DFT results

La2Ti3O9 (space group C2/m, no. 12) was studied in r2SCANh, where its calculated band gap with SOC equals 3.34 eV, its crystal density equals 5.41 g/cc and its decomposition energy ΔEd (compound minus competing phases) equals 30 meV/atom.